Calculated properties

AuAgIn3Sn (space group Pmm2) was studied in HSE06 (remark: doubtful), where its mixing energy relative to AuAgIn4 and AuAgSn4 in the P4/mmm structure equals -6.498 meV/atom.